Simulation summary

## La4GeP2Se in P-1
SG4 results
remark: doubtful: it includes the strain energy of another functional's geometry
formation energy: -1.48 eV atom⁻¹

## Hf2S3Te in C2/m
rev-vdW-DF2 results
formation energy: -1.50 eV atom⁻¹

## Bi2Ag2O2SSe in P4mm
SevenNet-l3i5+D3(BJ) (machine-learned potential) results
formation energy: -0.71 eV atom⁻¹

## IrKSe2 in P-3m1
GAM results
formation energy: -0.39 eV atom⁻¹

## V2Ba2O5 in P4/mmm
HSE06 results
remark: doubtful: it includes the strain energy of another functional's geometry
formation energy: -2.45 eV atom⁻¹

## In2SnSe2Te2 in I-4m2
OFR2 results
remark: doubtful: it includes the strain energy of another functional's geometry
formation energy: -0.31 eV atom⁻¹

## PdRbCsC2 in P3m1
r²SCAN results
formation energy: -0.09 eV atom⁻¹

## ordered Ga0.875Al0.125S in P3m1
vdW-DF2 results
formation energy: -0.81 eV atom⁻¹

## Zn3Sn3Se5Te in P3m1
BLYP results
remark: doubtful: it includes the strain energy of another functional's geometry
formation energy: -0.44 eV atom⁻¹

## Sn2SiGe2 in R3m
BLYP results
remark: doubtful: it includes the strain energy of another functional's geometry
formation energy: 0.17 eV atom⁻¹

## Hf2IrGe2 in P4/mbm
MACE-MPA-0 (machine-learned potential) results
formation energy: -0.71 eV atom⁻¹

## MoNbSe4 in Pm
r²SCAN results
remark: doubtful: it includes the strain energy of another functional's geometry
formation energy: -0.85 eV atom⁻¹

## NiPd2Co2 in I4mm
HSE06 results
remark: doubtful: it includes the strain energy of another functional's geometry
formation energy: -0.09 eV atom⁻¹

## PbGe2Te3 in P21/m
WC results
remark: doubtful: it includes the strain energy of another functional's geometry
formation energy: -0.10 eV atom⁻¹

## GeSe2 in Pa-3
PET-MAD-S 1.6 (machine-learned potential) results
remark: doubtful: it includes the strain energy of another functional's geometry
formation energy: -0.03 eV atom⁻¹
observed: GeSe2 (phase not stated): formation enthalpy -93.2 kJ/mol (298.15 K)

## MoNb in Pm-3m
PET-OMAD-S (machine-learned potential) results
formation energy: -0.11 eV atom⁻¹

## Sn2Cd3SeTe4 in R3m
PET-OMat-S (machine-learned potential) results
remark: doubtful: the cell's symmetry or starting geometry may have kept it from a lower structure
formation energy: -0.32 eV atom⁻¹

## WAs in P4/nmm
rVV10 results
formation energy: 0.25 eV atom⁻¹

## GaRhCr in P3m1
PBEsol results
remark: doubtful
formation energy: -0.30 eV atom⁻¹

## Ga3PdSr2 in Fmmm
PET-OMat-S (machine-learned potential) results
formation energy: -0.56 eV atom⁻¹

## Ni3FeV2 in P4/mmm
HSE06 results
remark: doubtful: it includes the strain energy of another functional's geometry
formation energy: -0.13 eV atom⁻¹

## Be2Cd3Se4Te in Imm2
LDA results
formation energy: -0.53 eV atom⁻¹

## Ga4AuSb in R-3m
HSE06 results
formation energy: -0.04 eV atom⁻¹

## Rb8SeSTe2 in P2/m
PBEsol results
formation energy: -1.00 eV atom⁻¹

## CsHgZnSe2 in Cmme
PBEsol results
formation energy: -0.58 eV atom⁻¹

## V2Ti3N4 in C2/m
PET-MAD-S 1.6 (machine-learned potential) results
formation energy: -1.67 eV atom⁻¹

## Sn4AgPd3Ca2 in P-4m2
PBEsol results
formation energy: -0.60 eV atom⁻¹

## FePd2PtNi4 in Pmmm
optB86b-vdW results
remark: doubtful: it includes the strain energy of another functional's geometry
formation energy: -0.04 eV atom⁻¹

## InHgAgTe3 in Cm
HSE06 results
remark: doubtful: it includes the strain energy of another functional's geometry
formation energy: -0.36 eV atom⁻¹

## Pb3PtBa in I4mm
PBEsol results
formation energy: -0.47 eV atom⁻¹

## FeAuClBr3 in P1
SevenNet-l3i5+D3(BJ) (machine-learned potential) results
remark: doubtful: it relaxed to a cell whose proportions differ from the given one's by over 8%
formation energy: -0.54 eV atom⁻¹

## Cu4Ni3 in R3m
r²SCAN results
remark: doubtful
formation energy: 0.03 eV atom⁻¹